Computed values

| Formula | Space group | Case | Theory | Remark | Seebeck coefficient at 300 K (doping 1e+18 per cm³) [μV/K] | Seebeck coefficient at 300 K (doping 1e+19 per cm³) [μV/K] | Seebeck coefficient at 300 K (doping 1e+20 per cm³) [μV/K] | Seebeck coefficient at 300 K (doping 1e+21 per cm³) [μV/K] |
|---|---|---|---|---|---|---|---|---|
| CaC6 | #166 | conduction electrons | r2SCAN + SOC | The undoped crystal's own electrons and holes change the coefficient by 10 μV/K or more up to 10²⁰ per cm³ at 300 K, up to 10²¹ at 600 K and up to 10²¹ at 900 K, and the second set's often at heavier doping and lower temperature too. Those values hang on the overlap, and on giving electrons and holes the same relaxation time. r2SCAN can close a real gap. HSE06 gives these bands no gap | -2 | -2 | -2 | -1 |
| NiRb2F6 | #225 | holes | r2SCAN+U + SOC | The holes are so heavy that they may hop rather than move in bands, which the calculation assumes | 876 | 677 | 479 | 281 |